formula, method, remark, "dTS(Si-C), breaking bond [Å]", "absolute value of the transition-state imaginary frequency, frozen slab [cm⁻¹]", net Bader charge of the adsorbate at the transition state [e], zero-point energy contribution to the forward activation barrier [eV]
splitting of adsorbed cyclo[CH(SiH2)CHCHCHCH] into surface-bound cyclopentadienyl and SiH2 on the silicon-terminated (210) face of TiSi (lattice constants b < c < a), rev-vdW-DF2, the saddle is mainly another motion than the bond's breaking, 2.09, 66, -0.62, -0.02
reaction cyclo[CH(SiCl3)CHCHCHCH]* → (Cp)* + SiCl3* on Ni/Si-terminated NiSi(010) (axes b < a < c), rev-vdW-DF2, -, 2.80, 82, -1.53, -0.07
cleavage of CH3 from Si(CH3)2(OC(CH3)(CHC(CH3)(O))) to form Si(CH3)(OC(CH3)(CHC(CH3)(O))) on Ir(111) (reactant and both products adsorbed), rev-vdW-DF2, -, 2.05, 102, 0.31, -0.04
fragmentation of cyclo[CH(SiI)CHCHCHCH] into cyclopentadienyl and SiI (all species adsorbed) on the Si-terminated (10-11) plane of MoSi2 in its hexagonal phase, rev-vdW-DF2, the surface itself rearranges, 2.91, 91, -0.87, -0.03
reaction cyclo[CH(SiH)CHCHCHCH]* → (Cp)* + SiH* on Co/Si-terminated CoSi(100), rev-vdW-DF2, -, 2.43, 219, -0.25, -0.04
the reaction Si(CH3)(N(C(CH3)(NCH3))(CH3))* → SiN(C(CH3)(NCH3))(CH3)* + CH3* on Cu(111), rev-vdW-DF2, -, 2.84, 113, 0.10, -0.02